Computed values

r2SCAN meta-GGA run on La8Zn [I4/mmm], (110) surface, 7.5 Å film finished: mean nearest-neighbor separation = 3.301 Å, film thickness (nucleus to nucleus) = 4.495 Å, shortest interatomic distance = 3.286 Å
r²SCAN+rVV10 run on β-As2Te3 [R-3m], Y substituting for Te (3-fold site), 1 in 21 finished: substitution energy = -2.06 eV